{"formula": "YGaF6", "sg": "No. 225", "case": "neutral F vacancy, 32-atom cell", "xc": "vdW-DF2", "total spin magnetic moment of the cell [Bohr magnetons]": 1, "largest single-site spin moment (m_max) [Bohr magnetons]": 0.524}